{"formula": "Sr2SeH2", "sg": "I4/mmm", "xc": "PET-OMAD-S (machine-learned potential)", "E_form [eV atom⁻¹]": -1.15}